Computed values

At the rVV10 level, InGaSeTe in P3m1 (-0.5% biaxial strain in the (0001) plane) (remark: without LO-TO splitting) shows a highest-frequency Γ mode without LO–TO splitting of 239 cm⁻¹.
According to rVV10, Bi₃AsSe₆ in R3m (remark: without LO-TO splitting) has a highest-frequency Γ mode without LO–TO splitting of 191 cm⁻¹.
According to DFT (r2SCAN), Ba₂CuO₃ in Immm (+1% uniaxial strain along [001]) (remark: without LO-TO splitting) has a highest-frequency Γ mode without LO–TO splitting of 448 cm⁻¹.
At the HISS level, CuAuSn in I4mm (remark: without LO-TO splitting) shows a highest-frequency Γ mode without LO–TO splitting of 186 cm⁻¹.
According to DFT (PBEsol), Pb₂AlTaO₆ in Fm3̄m (remark: without LO-TO splitting) has a highest-frequency Γ mode without LO–TO splitting of 823 cm⁻¹.
According to DFT (PBEsol), Sr₃Sc₂Au₂O₅Se₂ in I4/mmm (remark: without LO-TO splitting) has a highest-frequency Γ mode without LO–TO splitting of 741 cm⁻¹.
According to DFT (r2SCAN), WCo₂Cu in I4/mmm (on the lattice of WRh2Cu) (remark: without LO-TO splitting) has a highest-frequency Γ mode without LO–TO splitting of 189 cm⁻¹.
At the MACE-MPA-0 (machine-learned potential) level, MoCo₂ in Cmcm (at 10 GPa) (remark: without LO-TO splitting) shows a highest-frequency Γ mode without LO–TO splitting of 244 cm⁻¹.
According to r²SCAN+rVV10, HfPtTi2S8 in P3m1 (remark: without LO-TO splitting) has a highest-frequency Γ mode without LO–TO splitting of 375 cm⁻¹.
At the DFT (PBEsol) level, AgI₃ in R3̄m (remark: without LO-TO splitting) shows a highest-frequency Γ mode without LO–TO splitting of 134 cm⁻¹.
According to MACE-MPA-0 (machine-learned potential), Ba₂SnOS₃ in Immm (remark: without LO-TO splitting) has a highest-frequency Γ mode without LO–TO splitting of 352 cm⁻¹.
At the DFT (PBEsol) level, ZrNbSn in I4/mmm (+3% biaxial strain in the (110) plane, other dimensions held) (remark: without LO-TO splitting) shows a highest-frequency Γ mode without LO–TO splitting of 225 cm⁻¹.